Calculated properties

- corundum V2O3 [R-3c]: PBE largest atomic spin magnetic moment 0.931 μ_B; vs measured: ordered moment 1.2 μB (for V)
- VOs6B3 [Cm]: PBE largest atomic spin magnetic moment 0.000 μ_B
- orthorhombic Ni₂GeO₄F₂ [Pnma]: r2SCAN largest atomic spin magnetic moment 0.891 μ_B
- monoclinic Cr₂Cd₃Si₄O₁₄ [C2]: PBE+U largest atomic spin magnetic moment 2.890 μ_B
- nickel bromide, sheet: PBEsol+U largest atomic spin magnetic moment 1.592 μ_B
- trigonal Pt₁₈Ir₃V₇ [P3̄m1]: PBE largest atomic spin magnetic moment 1.450 μ_B
- hexagonal GaGdMg [P6̄2m]: PBEsol+U largest atomic spin magnetic moment 6.916 μ_B
- vanadium(III) oxybromide, sheet, strained +1% along both in-plane axes: HSE06 largest atomic spin magnetic moment 1.530 μ_B
- trigonal Cu₂NiCo₂ [P3m1]: PBEsol largest atomic spin magnetic moment 1.616 μ_B
- Cu3V2FeO6 [C2/m]: PBE+U largest atomic spin magnetic moment 4.260 μ_B
- orthorhombic MnNiCuO₄ [Cmcm]: r2SCAN largest atomic spin magnetic moment 2.730 μ_B
- FeBr2, sheet: HSE06 largest atomic spin magnetic moment 3.639 μ_B